Simulation summary

formula & space group & theory & result \\
\hline
C10H8N2S & P-1 & r2SCAN+rVV10 & mean Bader basin volume (C) 10.3 Å³; mean Bader basin volume (H) 6.1 Å³; mean Bader basin volume (N) 15.9 Å³; mean Bader basin volume (S) 25.6 Å³ \\
TiFePtAl & F-43m & r2SCAN & mean Bader basin volume (Ti) 9.2 Å³; mean Bader basin volume (Fe) 14.8 Å³; mean Bader basin volume (Pt) 25.3 Å³; mean Bader basin volume (Al) 6.3 Å³ \\
LaRhPtSb$_2$ & P4/nmm, No. 129 & r2SCAN & mean Bader basin volume (La) 22.8 Å³; mean Bader basin volume (Pt) 24.9 Å³; mean Bader basin volume (Rh) 20.8 Å³; mean Bader basin volume (Sb) 22.0 Å³ \\
orthorhombic iron diselenide & - & r2SCAN & mean Bader basin volume (Fe) 10.3 Å³; mean Bader basin volume (Se) 19.5 Å³ \\
BaSrZnGa & R3m, No. 160 & r2SCAN+rVV10 & mean Bader basin volume (Ba) 43.7 Å³; mean Bader basin volume (Sr) 39.3 Å³; mean Bader basin volume (Zn) 27.0 Å³; mean Bader basin volume (Ga) 34.3 Å³ \\
Li$_2$BaSb$_2$ & I4/mmm, No. 139 & r2SCAN+rVV10 & mean Bader basin volume (Li) 3.9 Å³; mean Bader basin volume (Ba) 29.4 Å³; mean Bader basin volume (Sb) 48.4 Å³ \\
CuGaZrS$_3$ & Cmcm, No. 63 & r2SCAN & mean Bader basin volume (Cu) 12.2 Å³; mean Bader basin volume (Ga) 20.6 Å³; mean Bader basin volume (Zr) 12.4 Å³; mean Bader basin volume (S) 24.7 Å³ \\
Zr$_2$Ni$_2$Zn & Immm, No. 71 & r2SCAN & mean Bader basin volume (Zr) 15.1 Å³; mean Bader basin volume (Ni) 16.8 Å³; mean Bader basin volume (Zn) 15.5 Å³ \\
TlPuWO$_6$ & Imma, No. 74 & r2SCAN+U & mean Bader basin volume (Tl) 35.6 Å³; mean Bader basin volume (Pu) 14.7 Å³; mean Bader basin volume (W) 8.5 Å³; mean Bader basin volume (O) 15.5 Å³ \\
perovskite SrIrO3 & Pnma & r2SCAN & mean Bader basin volume (Sr) 15.0 Å³; mean Bader basin volume (Ir) 12.2 Å³; mean Bader basin volume (O) 11.5 Å³ \\
Pd$_4$Cu$_3$As & I4/mmm, No. 139 & r2SCAN & mean Bader basin volume (Pd) 15.4 Å³; mean Bader basin volume (Cu) 11.1 Å³; mean Bader basin volume (As) 14.4 Å³ \\
C$_{18}$H$_{14}$N$_4$ & P$\bar{1}$, No. 2 & r2SCAN+rVV10 & mean Bader basin volume (C) 9.5 Å³; mean Bader basin volume (H) 6.1 Å³; mean Bader basin volume (N) 16.7 Å³ \\